r2SCAN+SOC run on Ba-Sr-Ca compound Ba8Sr2Ca [P-1, no. 2], neutral V_Ba defect (next to 7 Ba and 1 Sr), 33-site supercell finished: near-Fermi-level density of states (DOS, window half-width ≈ 0.4 eV) = 1.515 states/eV per atom
hybrid DFT (HSE06) run on Ra2TeF2 [I4/mmm], (101) surface, 8.5 Å film finished: computed Eg = 2.07 eV
DFT (r2SCAN) run on Pd11SiIn4 [C2, no. 5], pair in the far arrangement finished: near-Fermi-level density of states (DOS, window half-width ≈ 0.4 eV) = 0.368 states/eV per atom
DFT (r2SCAN) run on La-Ni-Bi compound LaNiBi [F-43m, no. 216], neutral V_Bi defect, 24-atom supercell, elemental reference states finished: E_f = 3.57 eV
DFT (PBEsol) run on Sr-Mg-Zn compound SrMgZn, thin film exposing the (001) face, film thickness ~8 Å, plane indexed on the ordered lattice, Ca replacing the outermost Sr atoms finished: near-Fermi-level density of states (DOS, window half-width ≈ 0.2 eV) = 0.706 states/eV per atom
DFT (PBEsol) run on RaMg2S3 [Immm] finished: bulk modulus B = 57 GPa
hybrid DFT (HSE06) run on Sc-Cu-Al compound Sc3CuAl2, thin film exposing the (101) face, ≈12-Å-thick layer, film plane {310} in the underlying cubic frame, outermost Al exchanged for In finished: computed Eg = 0.00 eV
MVS run on strontium silver chromium selenide (SrAgCrSe3) [P21/m, no. 11] finished: maximum local spin moment = 3.331 Bohr magnetons
DFT-LDA run on lithium platinum hydride (Li2PtH6) [Fm-3m, no. 225], Ga_Pt defect, 1-in-8 replacement finished: total magnetic moment per cell = 1 Bohr magnetons, maximum local spin moment = 0.044 Bohr magnetons
PET-OMAD-S (machine-learned potential) run on Zn-Al-Ga compound Zn8AlGa [C2/m, no. 12] finished: formation energy = 0.02 eV/atom
DFT (PBEsol) run on manganese aluminum germanide (MnAl2Ge) [Cmcm, no. 63] finished: average volume per atom = 14.4 Å³ per atom
DFT (PBEsol) run on Zr-Ti-Cu compound ZrTiCu, thin film exposing the (110) face, ≈9 Å thick, Cu → Li substitution at the outermost Cu sites finished: near-Fermi-level density of states (DOS, window half-width ≈ 0.2 eV) = 1.158 states/eV per atom, DOS spin polarization near EF = -1.00 %, maximum local spin moment = 0.823 Bohr magnetons
DFT (PBEsol) run on β-Y2Si2O7, Nb_Si defect, 1-in-6 replacement finished: substitution energy E_sub = 2.66 eV
DFT (PBEsol) run on yttrium bismuth selenide (Y5Bi4Se) [I4/m, no. 87], (110) face, d_slab = 6.9 Å finished: surface energy = 0.88 J/m2
mBEEF run on indium tin telluride (In4SnTe5) [I4/mmm, no. 139], (110) face, d_slab = 12.4 Å finished: near-Fermi-level density of states (DOS, window half-width ≈ 0.2 eV) = 0.425 states/eV per atom
r2SCAN+D3(BJ)-ATM run on Mg-Sc-Al compound MgSc2Al9 [P4/mmm, no. 123], neutral Al_Sc defect, 48-site supercell finished: near-Fermi-level density of states (DOS, window half-width ≈ 0.4 eV) = 0.349 states/eV per atom